amorphous SiO2 with 4.1 F per nm², etch step (*O)SiF3 + HF(g) → *OH + SiF4(g) (HF breaking the last Si-O back bond; once the site has reacted with 2 HF), at the Si that starts bonded to F at 1.56, F at 1.57, F at 1.57 and O at 1.60 Å, whose 1.60 Å bond breaks, 1.45 nm² cell by transition-state theory on HSE06-D3(BJ)//r2SCAN+rVV10 (remark: r2SCAN+rVV10 missed its lab check on barriers; one patch of a glass that a learned potential made; one site of one small amorphous model; the surface is metastable, as it has a lower form) => log10 of the reaction rate per free site in s⁻¹ from the gas phase at 1 Torr and 25 °C -11.3, log10 of the reaction rate per free site in s⁻¹ from the gas phase at 1 Torr and 250 °C -5.6, log10 of the reaction rate per free site in s⁻¹ from the gas phase at 1 Torr and 600 °C -2.5, common logarithm of the rate coefficient in s⁻¹ for crossing the barrier from the adsorbed state at 25 °C -7.0, common logarithm of the rate coefficient in s⁻¹ for crossing the barrier from the adsorbed state at 250 °C 0.9, common logarithm of the rate coefficient in s⁻¹ for crossing the barrier from the adsorbed state at 600 °C 5.1
β-Si3N4(0001) slab with 6.0 NH2 and 6.0 NH surface sites per nm², reaction N-SiH2(NHtBu)* + N → N-SiH(NHtBu)* + NH (hydrogen abstraction by a radical; following N-H* + SiH2(NHtBu)2 → N-SiH2(NHtBu)* + tBuNH2; the grafted Si is bonded to one NH of the surface), simulation cell of area 1.50 nm² by transition-state theory on rev-vdW-DF2//r2SCAN+rVV10 (remark: not checked against measurements) => log10 of the reaction rate per free site (s⁻¹) from the gas phase at 1 Torr and 100 °C 4.4, log10 of the reaction rate per free site (s⁻¹) from the gas phase at 1 Torr and 200 °C 4.6, log10 of the reaction rate per free site (s⁻¹) from the gas phase at 1 Torr and 300 °C 4.7, log10 of the reaction rate per free site (s⁻¹) from the gas phase at 1 Torr and 400 °C 4.8, common logarithm of the rate coefficient in s⁻¹ for reaction from the adsorbed state at T = 100 °C 9.5, common logarithm of the rate coefficient in s⁻¹ for reaction from the adsorbed state at T = 200 °C 10.1
H-covered Ge(100)-(2×1) at 1 ML (one H per dimer atom), reaction Ge-H* + Si2Cl6 → Ge-Cl* + SiH(SiCl3)Cl2 (ligand's swap with surface hydrogen; SiCl3 = trichlorosilyl), surface supercell of 1.28 nm² by transition-state theory on HSE06-D3(BJ)//r2SCAN+rVV10 (remark: not checked against measurements) => log10 of the reaction rate per free site in s⁻¹ from the gas at 1 Torr and 100 °C -8.7, log10 of the reaction rate per free site in s⁻¹ from the gas at 1 Torr and 200 °C -6.8, log10 of the reaction rate per free site in s⁻¹ from the gas at 1 Torr and 300 °C -5.5, log10 of the reaction rate per free site in s⁻¹ from the gas at 1 Torr and 400 °C -4.6, log10 of the rate coefficient in s⁻¹ for crossing the barrier out of the adsorbed state at 100 °C -5.4, log10 of the rate coefficient in s⁻¹ for crossing the barrier out of the adsorbed state at 200 °C -1.6
H-covered Si0.5Ge0.5(100) surface (2×1, 1 H on each dimer atom), etch step (*Ge)2(*SiH)Ge• + CF4(g) → (*Ge)2(*SiH)GeF + CF3(g) (the dangling bond taking F from CF4), in-plane cell area of 1.22 nm² by transition-state theory on RPBE//r2SCAN+rVV10 (remark: r2SCAN+rVV10 missed its lab check on barriers; one random arrangement of the alloy; semilocal DFT tends to lower or remove radicals' barriers) => log10 of the reaction rate per free site in s⁻¹ from the gas phase at 1 Torr and 25 °C -19.4, log10 of the reaction rate per free site in s⁻¹ from the gas phase at 1 Torr and 250 °C -9.5, log10 of the reaction rate per free site in s⁻¹ from the gas phase at 1 Torr and 600 °C -4.0